- interstitial-type H defect near the boundary of non-crystalline SiO2 on non-crystalline InGaZnO4, 1.0 Å into the amorphous InGaZnO4 from interface 1, bonded to 1 O at charge +1, bonded to 2 Ga at charge -1: HSE (remark: one site in one model; one charge is only metastable; this method missed its lab check) +1/0 trap level above the valence band edge of amorphous InGaZnO4 5.87 eV, conduction band minimum of amorphous InGaZnO4 minus the (+1/0) charge transition level -3.25 eV, +1/0 trap level above the valence band edge of amorphous SiO2 6.25 eV, conduction band minimum of amorphous SiO2 minus the (+1/0) charge transition level 1.23 eV, +1/-1 trap level above the valence band edge of amorphous InGaZnO4 3.77 eV, conduction band minimum of amorphous InGaZnO4 minus the (+1/-1) charge transition level -1.15 eV